First-principles data

MS2 predicts that Zr₂GeSiO₈ (space group #82) has a theoretical widest gap near the Fermi level of 4.350 eV and a theoretical gap between filled and empty levels of 4.350 eV.
DFT (PBE) gives YSc2N3 (space group P-3m1) a lattice constant a of 3.290 Å, a lattice constant c of 8.053 Å, a density of 4.857 g/cm³, a mean distance to the nearest neighbour of 2.311 Å and a shortest distance between two atoms of 2.294 Å.
In experiments on ZrO2 (tetragonal, P42/nmc), the mean surface energy is 0.9 J/m² (powder, nanostructure, surface enthalpy, nanocrystalline, area from XRD crystallite size, oxide melt solution calorimetry). SevenNet-l3i5 (machine-learned potential) predicts that the tetragonal zirconia(100) surface (7.2 Å thin film) has a surface energy of 0.86 J/m2.
MACE-MPA-0 (machine-learned potential) gives the (100) surface of CoCu (space group C2/m) (14.4 Å film) a surface energy of 1.57 J/m2.